Crystal & Space group & System & Method & Remark & Result & experimental value \\
\hline
La2NiAlO6 & P4/mmm & - & PBEsol & doubtful & largest spin moment on one atom 0.299 μB & - \\
MnP-type FeAs & Pnma & - & PBE & - & largest spin moment on one atom 1.148 μB & ordered moment 0.5 μB (MnP type, for Fe, double-helical magnetic order) \\
NaLi3Mn4O8 & C2/m & - & r2SCAN & - & largest spin moment on one atom 3.710 μB & - \\
Li2MnV3O8 & P63mc & +1.5% shear, axes [1-100] and [0001] & SCAN & - & largest spin moment on one atom 4.171 μB & - \\
MnAl & Pm-3m & - & PW91 & not the ground state & largest spin moment on one atom 2.111 μB & MnAl (τ, P4/mmm): ordered moment 1.94 μB (for Mn) \\
MnBi2Te4 & - & nanosheet & PBEsol & - & largest spin moment on one atom 4.159 μB & - \\
PbFe2SnO6 & R3 & - & PBEsol & - & largest spin moment on one atom 3.709 μB; hole mass (harmonic mean over directions) 1.689 m_e & - \\
MnSe & F-43m & (111)-layered antiferromagnetic order & AM05 & - & largest spin moment on one atom 4.014 μB & - \\